DFT results

formula; functional; remark; n-type Schottky barrier [eV]; p-type Schottky barrier [eV]
I4/mmm Mn3Ga(112) on P42/n Ag4SiO4(110); r2SCAN+rVV10 with HSE06 band edges; this method failed a lab check: a barrier's change between two metals on one substrate; 0.42; 1.37
Ti₃Pt₅/GaAs (001) Schottky contact; r2SCAN with HSE06 band edges; this method failed its lab check; 0.06; 1.17